Computed values

At the DFT (r2SCAN) level, the monoclinic BaPI (010) surface in Cc (12.7 Å slab) (remark: doubtful: the cells may differ in a second way, such as a distortion that only some of them made, so their differences needn't come from the stated change) shows a surface energy of -0.3 J/m^2. At the DFT (PBEsol) level, the WC-type NbN (11-20) surface (7.3 Å slab) shows a surface energy of 3.2 J/m^2. At the PBE+U level, the wurtzite ZnO (10-10) surface (8.4 Å slab) (remark: doubtful: it includes the strain energy of another functional's geometry) shows a surface energy of 0.9 J/m^2. According to DFT (PBE), the rhombohedral CdZnO2 (11-20) surface in R3m (6.9 Å slab) has a surface energy of 0.6 J/m^2. According to DFT (PBE), the C14 SrMg2 (10-10) surface in P63/mmc (11.1 Å slab) (remark: doubtful: it includes the strain energy of another functional's geometry) has a surface energy of 0.5 J/m^2. At the DFT (r2SCAN) level, the orthorhombic NbWMoSi6 (100) surface in Fmm2 (4.6 Å slab) (remark: doubtful: it includes the strain energy of another functional's geometry) shows a surface energy of 2.1 J/m^2. According to PET-OMat-S (machine-learned potential), the (0001) surface of Pt2Sn3 in P63/mmc (13.0 Å film) has a surface energy of 0.7 J/m^2. At the DFT (r2SCAN) level, the (11-20) surface of eta-Hf3N2 in R-3m (11.2 Å film) shows a surface energy of 2.7 J/m^2. According to PET-OMat-S (machine-learned potential), the monoclinic BaSeS (010) surface in Cc (4.9 Å slab) has a surface energy of 0.3 J/m^2. At the DFT (r2SCAN) level, the tetragonal NaAlSi (100) surface in P4/nmm (16.4 Å slab) (remark: doubtful: it includes the strain energy of another functional's geometry) shows a surface energy of 0.7 J/m^2. According to WC, the rhombohedral Bi (0001) surface in R-3m (3.9 Å slab) (remark: doubtful: it includes the strain energy of another functional's geometry) has a surface energy of 0.3 J/m^2. Measurements on Bi (phase not stated) find a mean surface energy of 0.55 J/m² (523 K, approximate value). At the PET-OMat-S (machine-learned potential) level, the (11-20) surface of InAl2As3 in P3m1 (8.2 Å film) shows a surface energy of 0.6 J/m^2. According to PET-OMAD-S (machine-learned potential), the rhombohedral CuInO2 (11-20) surface in R3m (3.5 Å slab) has a surface energy of 0.6 J/m^2. At the PET-MAD-S 1.6 (machine-learned potential) level, the (100) surface of PtPdGe2 in Pmn21 (5.5 Å film) shows a surface energy of 1.3 J/m^2. At the SCAN level, the (11-20) surface of Ga3AlP3As in R3m (7.8 Å film) (remark: doubtful: it includes the strain energy of another functional's geometry) shows a surface energy of 0.9 J/m^2. At the PET-OMat-S (machine-learned potential) level, the (100) surface of C54 TiGe2 in Fddd (5.0 Å film) shows a surface energy of 1.4 J/m^2. According to DFT (r2SCAN), the orthorhombic ScCoSi (010) surface in Pnma (8.0 Å slab) (remark: doubtful: it includes the strain energy of another functional's geometry) has a surface energy of 2.3 J/m^2. At the DFT (r2SCAN) level, the vacancy-ordered double perovskite Cs2PtBr6 (110) surface (7.8 Å slab) shows a surface energy of 0.1 J/m^2. According to r2SCAN+rVV10, the cubic CdO (110) surface in Fm-3m (6.6 Å slab) (remark: doubtful: it includes the strain energy of another functional's geometry) has a surface energy of 1.7 J/m^2. In the lab, CdO (Fm-3m) shows a mean surface energy of 0.5 J/m² (rough surface enthalpy from heat of dissolution of powder, heat of solution calorimetry). According to DFT (PBEsol), the rhombohedral Ga3Al2P5 (11-20) surface in R3m (3.9 Å slab) has a surface energy of 0.7 J/m^2. According to PET-MAD-S 1.6 (machine-learned potential), the orthorhombic NbWO4 (100) surface in Cmmm (6.9 Å slab) has a surface energy of 1.8 J/m^2. According to DFT (PBE), the rhombohedral Al5PAs4 (11-20) surface in R3m (8.0 Å slab) has a surface energy of 0.7 J/m^2. According to r2SCAN+D4, the orthorhombic Ga5NP3As (100) surface in Imm2 (3.8 Å slab) has a surface energy of 0.8 J/m^2. At the DFT (PBE) level, the trigonal Hg3SeTe2 (11-20) surface in P3m1 (6.8 Å slab) (remark: doubtful: it includes the strain energy of another functional's geometry) shows a surface energy of 0.2 J/m^2.